Within rev-vdW-DF2, the reaction Rh(acac)(cod)* → Rh(cod)* + acac* on Rh(111) precovered with 10.2 H per nm² (1.57 nm² cell, acac: acetylacetonate, cod: 1,5-cyclooctadiene) (remark: DFT didn't follow the whole path) is found to have a d_TS(Rh-O), breaking bond of 2.32 angstrom, a TS imaginary mode frequency with a frozen slab (absolute value) of 58 cm⁻¹, a net QTAIM charge on the adsorbate in the transition state of -0.27 e and a zero-point energy correction to the forward activation energy of -0.05 eV.